Compound, System, Functional, Remark, Result
"H/Ru(0001) (θ = 1 ML, fcc hollows)", "reaction RuCp2 → Ru(C5H5)* + C5H5* (RuCp2 = bis(cyclopentadienyl)ruthenium), A = 1.01 nm² per cell", rev-vdW-DF2//r2SCAN+rVV10, r2SCAN+rVV10 missed its lab check on barriers; the saddle covers only part of the step; the saddle may be that of another motion, activation barrier (from the adsorbed state) 2.09 eV; transition-state energy (relative to the separated reactants) 1.57 eV
"Si(100)-(2×1), with one H on each dimer atom, carrying the product of MoOCl4 → MoOCl3* + Cl* (opening one of the surface's Si-Si bonds)", "reaction MoCl3(μ-O)* + H2 → MoHCl2(μ-O)* + HCl, 1.18 nm² cell", optB88-vdW//r2SCAN+rVV10, not checked against measurements; a lower path may exist; the precursor's own reaction is doubtful, activation barrier (from the adsorbed state) 1.05 eV; transition-state energy (relative to the separated reactants) 0.97 eV; largest barrier from a minimum on the path itself 1.31 eV
"bare cubic TaN(100), distorted", "reaction C2H3O2* → CH3* + CO2 at a full inhibitor layer of acetic acid (bound by AcOH → C2H3O2* + ½ H2; 5.2 per nm²), 1.54 nm² cell", optB88-vdW//r2SCAN+rVV10, r2SCAN+rVV10 missed its lab check on layers' densities and losses; a higher saddle may lie on the way; the ideal slab's distortion is peculiar to this cell, activation barrier 2.71 eV
non-crystalline HfO2 with an areal fluorine density of 6.7 atoms nm⁻², "reaction MoO2Cl2 → MoO2Cl* + Cl*, A = 1.19 nm² per cell", rev-vdW-DF2//r2SCAN+rVV10, r2SCAN+rVV10 missed its lab check on barriers; includes a rearrangement of the surface; one patch of a glass that a learned potential made; the slab has a lower form, activation barrier (from the adsorbed state) 1.29 eV
β-Si3N4(0001) with 6.0 Si-H and 6.0 NH per nm², "reaction Si-H* + Ru(dmbd)(CO)3 → Si-Ru(CO)3(dmbd·H)* (Ru(dmbd)(CO)3 = tricarbonyl(2,3-dimethylbutadiene)ruthenium), 1.50 nm² cell", r2SCAN+rVV10, this method missed its lab check on barriers, activation barrier (from the adsorbed state) 2.03 eV; transition-state energy (relative to the separated reactants) 1.40 eV
Pt(111) (clean surface), "reaction Ru(cymene)(chd) → C16H21Ru* + H* (by C-H scission; Ru(cymene)(chd) = (1,3-cyclohexadiene)(p-cymene)ruthenium), A = 1.07 nm² per cell", optB88-vdW//r2SCAN+rVV10, r2SCAN+rVV10 missed its lab check on barriers; a higher saddle may lie on the way; crowded by its periodic images; its electronic state is in doubt; the adsorbed molecule has a nearly broken bond, activation barrier (from the adsorbed state) 1.08 eV
hydroxylated (0001) surface of wurtzite ZnO with 5.6 bridging OH groups per nm², "reaction C6H6N* + H* → aniline at a full inhibitor layer of aniline (bound by aniline + OH* → C6H6N* + H2O; 4.9 per nm²), A = 1.44 nm² per cell", optB88-vdW//r2SCAN+rVV10, r2SCAN+rVV10 missed its lab check on layers' densities and losses; the initial surface has a lower form; the polar slab has an unscreened field, activation barrier 1.66 eV; reaction energy (to the adsorbed products) 0.88 eV; reaction energy (to the separated products) 1.80 eV
bare β-Mo2N(001), "reaction MoO2Cl2 → MoO2Cl* + Cl*, A = 1.44 nm² per cell", optB88-vdW//r2SCAN+rVV10, r2SCAN+rVV10 missed its lab check on barriers; its electronic state is in doubt; r2SCAN+rVV10's magnetism here may be an artefact; the slab has a lower form, activation barrier (from the adsorbed state) 0.37 eV; transition-state energy (relative to the separated reactants) -4.78 eV